DFT results

compound; space group; system; method; remark; defect pairing energy (negative when pairing is favourable) [eV]
Ga2B4GeP5; Cm; close pair; RPBE+D3; doubtful; -0.444
Tl6SeI5; P1; middle pair; r2SCAN+rVV10; -; -0.400